First-principles data

r2SCAN gives a neutral S vacancy in Co3Sn2S2 (R-3m) (28-atom cell) an average outward displacement of the defect's nearest neighbors of -0.101 angstrom and a largest atomic shift in the host crystal of 0.142 angstrom.

PBEsol gives a lead-for-tin substitution (site 3 of 4) in monoclinic La3Ru2Sn7 (P2/m, No. 10) (1 in 14) a substitutional energy of 0.65 eV.

TASK predicts that a neutral nickel self-interstitial in rhombohedral Rh2NiAl4 (R-3m, No. 166) (28-atom cell) has a DOS within ~0.4 eV of EF of 0.288 states/eV per atom.

HSE06 gives a silicon-for-gallium substitution (site 2 of 4) in monoclinic Sr3Ga8 (C2/m, No. 12) (1 in 24) a DOS within ~0.4 eV of EF of 0.278 states/eV per atom.

HSE06 gives the (11-20) surface of LaIrCoO6 (P312) (10.1 Å film) (remark: doubtful: this k-mesh is coarse for a metal) a CBM depth below vacuum of 6.06 eV.

GAM predicts that the tetragonal U2Co2Al(100) surface (P4/mbm, No. 127) (7.0 Å film) (remark: doubtful) has a workfunction of 2.97 eV.

r2SCAN predicts that an osmium-for-iron substitution in tetragonal CeFe4B4 (P42/n, No. 86) (6.25% Os) has a lattice constant a of 7.005 angstrom, a unit-cell parameter c of 3.799 angstrom, an average distance from the impurity site to the 4 nearest atoms of 2.102 angstrom and a relative change in mean atomic volume of 1.706 %.

SevenNet-l3i5+D3(BJ) (machine-learned potential) predicts that triclinic InGaTeS5 (P1, No. 1) has a polycrystalline shear modulus in the Voigt-Reuss-Hill approximation of 9.14 GPa, a polycrystalline Young's modulus (Hill) of 23.37 GPa, a largest normal-mode wavenumber at the simulation cell's Brillouin-zone center of 373.4 1/cm, a νH of 0.278, a longitudinal sound velocity vl (polycrystalline) of 2.797 km s⁻¹ and a transverse elastic wave velocity in the polycrystal of 1.550 km s⁻¹.